Q: What does PBEsol give for a two-dimensional crystal of CrCl₃ (under an in-plane biaxial strain of +1%)?
A: The maximum site-projected spin moment is 2.641 Bohr magnetons, the strain energy is 1.142 meV/atom and the mean normal membrane stress (tension positive) is 0.480 N/m.

Q: What does PBE+U give for Pb5HfCr4O15 (Cmm2)?
A: The maximum site-projected spin moment is 2.890 Bohr magnetons.

Task: estimate the PBEsol result for cubic K₂ReBr₆ (Fm3̄m) (remark: not the ground state).
Answer: maximum site-projected spin moment 1.896 Bohr magnetons

Task: estimate the PBE+U result for cubic Eu₄PdGa₁₂ (Im3̄m).
Answer: maximum site-projected spin moment 6.690 Bohr magnetons